First-principles data

Crystal	Space group	Functional	Result
tetragonal Sn3Sb2As	I4/mmm, tetragonal	r²SCAN+rVV10	magnitude of e²qQ/h at the As site 21.5 MHz; As NQR frequency ν_NQR (highest line) 10.7 MHz
rhombohedral Ca2Au15Sn2	R-3m, rhombohedral	r²SCAN	σ_abs/V for a small spherical nanoparticle in water at λ = 400–700 nm 23 μm²/μm³; σ_abs/V for a small spherical nanoparticle in water at λ = 700–1350 nm 3.9 μm²/μm³
triclinic Ag2TcBr4F2	P-1, triclinic	HSE	calculated minimum direct energy gap 2.36 eV
rhombohedral NiCr3(OH)6Cl2	R-3m, rhombohedral	r²SCAN+U shifted to the HSE06 gap	RI at 589 nm (polarization ⊥ c) 1.79; refractive index along the c axis at 589 nm 1.81